DFT results

| compound | functional | remark | defect segregation energy, E_seg, from the NiAl bulk to the boundary (negative for attraction) [eV] |
|---|---|---|---|
| diffusion of the pair of substitutional Ti and a vacancy on Ni sites along the Σ5 (210)[001] symmetric tilt grain boundary in CsCl-type NiAl | r2SCAN meta-GGA | not checked against measurements; the defect's lowest form includes an antisite, and might come apart | -1.46 |